Calculated properties

At the PBEsol + Landauer transport level, the hcp Ru(0001) / 3 atomic planes of N-terminated rock-salt TiN(111) / fcc Rh(111) junction (listed from the bottom up, matched at 9:7:9 surface cells, strained by up to 1.4%, each crystal's close-packed rows turned from the last one's by 19° then 19°) (remark: the same calculation in r2SCAN missed its lab check on sharp joins of pure metals; an idealized interface) shows a specific resistance of 2.59 fΩ m², a mean electron reflection probability (incident from the lower Ru) of 81.2 %, a mean electron reflection probability (incident from the upper Rh) of 85.3 % and a Landauer conductance per area of 0.3217 ×10¹⁵ S/m².

At the CCSD(T)//ωB97X-D3(BJ) level, the gas-phase ion-pair formation e⁻ + SiH2(C2H4) → SiH(C2H4)⁺ (rearranged) + H⁻ + e⁻ (remark: not checked against measurements) shows a thermochemical threshold energy at 0 K of 9.98 eV.

At the r²SCAN + T-matrix and Boltzmann transport level, a Sb-on-Al substitution in wurtzite AlN (charge -2, no free-carrier scattering, 1e20 defects/cm³, averaged over directions) (remark: this method missed its lab check on dopants that give free carriers; the defect's scattering is probably a little low) shows a reduction of the lattice thermal conductivity at 300 K of 76 % and an added thermal resistivity at 300 K of 9.4 m K/kW.

At the HSE06 on r²SCAN+rVV10 geometries level, polar orthorhombic Hf<sub>0.5</sub>Zr<sub>0.5</sub>O<sub>2</sub> (space group 29) with cation-site Ca at 3.12% and compensating O vacancies on 1.56% of the O sublattice (clamped to the polar phase's (111) plane at -2% biaxial strain, in its own lowest orientation, one quasi-random Zr16Hf15CaO63 cell) (remark: not checked against measurements) shows a highest filled level relative to the polar Pca21 film's (aligned at the anions) of 0.00 eV and a lowest empty level relative to the polar Pca21 film's (aligned at the anions) of 0.00 eV.

At the LAK ΔSCF on r²SCAN geometries level, an O atom (neighbours In at 2.02 Å (which has 5 O), In at 2.09 Å (5 O), In at 2.10 Å (3 O); 2.88 Å from the defect) at an O vacancy (charge 0; the missing O was bonded to 1 In and 2 Zn; nearest metals In at 1.7 Å, Zn at 1.7 Å, Zn at 2.6 Å, In at 3.5 Å and In at 3.6 Å) in amorphous oxide of In and Zn in the atomic ratio 5:1 (remark: not checked against measurements; a learned potential made the glass) shows a core-level O 1s binding-energy shift (relative to its element's mean in the defect-free film) of 0.05 eV.

At the PBE0-D3(BJ)//ωB97X-D3(BJ) level, the encounter complex of Co(CH<sub>2</sub>CHCH<sub>2</sub>)(CO)<sub>2</sub> and SiH<sub>2</sub>Cl<sub>2</sub> en route to the oxidative-addition product Co(CH<sub>2</sub>CHCH<sub>2</sub>)(SiH<sub>2</sub>Cl)Cl(CO)<sub>2</sub> in the gas phase (singlet) (remark: not checked against measurements) shows an enthalpy at 298 K relative to the separated reactants of -50.0 kJ/mol.

According to BEEF-vdW on rev-vdW-DF2 geometries, an ordered monolayer of the phosphonic acid C4H11O3P (R-PO(OH)2 → RPO3* + H2, R = butyl) on bare Ru(0001) (4.54 molecules per nm², 2 per cell) (remark: not checked against measurements) has a reaction energy per molecule (from the uncoated surface and the gas, negative if favourable) of -1.56 eV and a work function of the uncoated surface of 5.23 eV.

According to HSE06-D3//r²SCAN+rVV10, ZrCl<sub>4</sub> on OH/H-terminated Ge(100)-(2×1), one of each per dimer, with the OH groups all on one side of the dimer row (coverage 0.78 per nm², intact) (remark: not checked against measurements; at best metastable, as a reacted form is lower in r2SCAN+rVV10) has an adsorption energy (negative if bound) of -1.75 eV.

According to RPBE//r²SCAN+rVV10, the etch step (*O)2SiF2 + HF(g) → (*O)SiF3 + *OH (HF breaking the Si-O back bond, with a neighbouring group of the surface as the proton's relay; once the site has reacted with 1 HF) on silanol-terminated alpha-cristobalite SiO<sub>2</sub> (101) surface, 4.9 OH nm⁻², all single silanols (1.63 nm² cell) (remark: r2SCAN+rVV10 missed its lab check on barriers) has an activation barrier (from the adsorbed state) of 2.00 eV, a transition-state energy (relative to the separated reactants) of 1.75 eV and a reverse barrier of 2.05 eV.

According to transition-state theory on CCSD(T)//PBE0-D3(BJ), the gas-phase reaction WBr4 + NH3 → WBr3(NH2) + HBr (remark: not checked against measurements; the barrier from the reactants' complex may be much higher) has a log10 of the rate per molecule in s⁻¹ under 100 Pa of the co-reactant (200 °C) of -3.1, a log10 of the rate per molecule in s⁻¹ under 100 Pa of the co-reactant (300 °C) of -1.9 and a log10 of the rate per molecule in s⁻¹ under 100 Pa of the co-reactant (400 °C) of -1.1.

According to ωB97M-V/SMD//B3LYP-D4, the transformation of H<sub>2</sub>O<sub>2</sub> plus GeH(GeH<sub>3</sub>)(SiH<sub>3</sub>)<sub>2</sub> into H<sub>2</sub>O plus GeH(SiH<sub>3</sub>)<sub>2</sub>(OGeH<sub>3</sub>) under aqueous conditions (undissociated molecules at 1 mol/L in pure water, no explicit solvent) (remark: checked against only a few measurements) has a Gibbs energy of reaction at 25 °C of -329.8 kJ/mol and an electronic energy of reaction of -342.6 kJ/mol.

According to rev-vdW-DF2, Ti(HI)(NH)I on the N/Ti-terminated (100) surface of TiN has a net Bader charge on the adsorbate of -0.35 e, a work function change on adsorption (one adsorbate per 1.07 nm²) of 0.72 eV and a highest harmonic wavenumber of the adsorbate of 3425 cm-1.

At the HSE06+rVV10 on r²SCAN+rVV10 geometries level, single Al atom on freestanding 1H-MoSe<sub>2</sub> monolayer with two adjacent Se column vacancies (four Se atoms missing) (remark: the same calculation in r2SCAN+rVV10 missed its lab check) shows a binding energy (at its deepest site, against the free atom, positive if bound) of 4.25 eV, an energy relative to the free atom (at the transition state for passing through) of -3.92 eV, an energy relative to an adatom on the pristine sheet (at its deepest site) of -2.76 eV and an energy relative to an adatom on the pristine sheet (at the transition state for passing through) of -2.43 eV.

According to a collision-limit estimate on ωB97M-V//PBE0-D3(BJ), the gas-phase reaction Ga(NMe2)2(OH) → Ga(NMe2)2 + OH (remark: not checked against measurements) has a log10 of an upper bound on the high-pressure rate constant in s⁻¹ (200 °C) of -30.2, a log10 of an upper bound on the high-pressure rate constant in s⁻¹ (300 °C) of -21.8 and a log10 of an upper bound on the high-pressure rate constant in s⁻¹ (400 °C) of -15.9.

According to optB88-vdW on rev-vdW-DF2 geometries, an ordered monolayer of the carboxylic acid C19H38O2 (R-COOH → RCOO* + ½ H2, R = octadecyl) on bare Ir(111) (5.24 molecules per nm², 1 per cell) (remark: this kind of calculation missed its lab check; such changes were mostly too negative; noisy by about 0.05 eV) has a change in work function on coating of -2.33 eV.

According to scalar-relativistic r²SCAN, an isolated pair of neutral Cl and Hf atoms (lowest electronic state found, head-on collision, by centre-of-mass energy) (remark: not checked against measurements; lacks spin-orbit coupling, which matters here) has a distance of closest approach (at 1 eV) of 1.716 Å, a distance of closest approach (at 3 eV) of 1.661 Å, a distance of closest approach (at 10 eV) of 1.528 Å, a distance of closest approach (at 30 eV) of 1.329 Å and a distance of closest approach (at 100 eV) of 1.058 Å.